First-principles data

The reaction Hf(NEtMe)4 → Hf(NEtMe)3* + NEtMe* (Hf(NEtMe)4 = tetrakis(ethylmethylamido)hafnium) on OH-terminated amorphous HfO2 (6.7 OH nm⁻²) (A = 1.19 nm², P = 10 Pa) was studied in transition-state theory on optB88-vdW//r2SCAN+rVV10 (remark: r2SCAN+rVV10 missed its lab check on sticking probabilities; crowded by its periodic images; includes a rearrangement of the surface; one patch of a glass that a learned potential made; the product can fall back, so it assumes a further step that takes 1 s; with estimated vibrations), where its log10 of the net rate per site in s⁻¹, ignoring competing reactions (150 °C) equals -14.8, its log10 of the net rate per site in s⁻¹, ignoring competing reactions (250 °C) equals -12.2, its log10 of the net rate per site in s⁻¹, ignoring competing reactions (350 °C) equals -12.5 and its log10 of the net rate per site in s⁻¹, ignoring competing reactions (450 °C) equals -13.5.